Within HSE06, Nb$_{3}$WMo$_{4}$ in P4/mmm, No. 123 (remark: without LO-TO splitting) is found to have a highest zone-center phonon frequency of 271 cm⁻¹.

YZrInGa in P4mm, No. 99 was studied in PBEsol (remark: without LO-TO splitting), where its highest zone-center phonon frequency equals 200 cm⁻¹.

ScKTe$_{2}$ in P$\bar{3}$m1, No. 164 (keeping the ScAgTe$_{2}$ lattice) was studied in PBEsol (remark: without LO-TO splitting), where its highest zone-center phonon frequency equals 288 cm⁻¹.

Within PBEsol, RhB in P$\bar{6}$m2, No. 187 (remark: without LO-TO splitting) is found to have a highest zone-center phonon frequency of 530 cm⁻¹.

inverse Heusler Fe$_{2}$NiGa was studied in r2SCAN (remark: without LO-TO splitting), where its highest zone-center phonon frequency equals 275 cm⁻¹.

Rh$_{4}$NiAu in P4/mmm, No. 123 was studied in MACE-MPA-0 (machine-learned potential) (remark: without LO-TO splitting), where its highest zone-center phonon frequency equals 214 cm⁻¹.

Within PBEsol, TlGaF$_{6}$ in R$\bar{3}$, No. 148 (remark: without LO-TO splitting) is found to have a highest zone-center phonon frequency of 574 cm⁻¹.

Lu$_{2}$SbTe in P4/mmm, No. 123 was studied in WC (remark: without LO-TO splitting), where its highest zone-center phonon frequency equals 162 cm⁻¹.